{"compound": "4H-SiC", "system": "defect pair of a boron-for-carbon substitution and a boron-for-carbon substitution, 4H polytype, charge -1, spin 1/2, on the quasi-cubic site of C and the quasi-cubic site of C, about Cs symmetry, nucleus: C with 4 Si at 1.88 to 1.91 Å, 3.1 Å from the atom with the most spin, mean of 2 alike", "method": "PBEsol on HSE06 geometries", "isotropic ¹³C hyperfine coupling constant [MHz]": 13.8, "¹³C anisotropic hyperfine parameter b (A∥ = a + 2b) [MHz]": 4.68, "net unpaired spin inside the atomic Voronoi polyhedron [electrons]": 0.046}
{"compound": "diamond (C)", "system": "hydrogen at an interstitial site, charge 0, spin 1/2, about D3d symmetry, nucleus: C with 4 C at 1.52 to 1.54 Å, 3.68 Å from the atom with the most spin, mean of 6 alike", "method": "PBEsol on HSE06 geometries", "isotropic ¹³C hyperfine coupling constant [MHz]": 9.33, "¹³C anisotropic hyperfine parameter b (A∥ = a + 2b) [MHz]": 0.84, "net unpaired spin inside the atomic Voronoi polyhedron [electrons]": 0.007}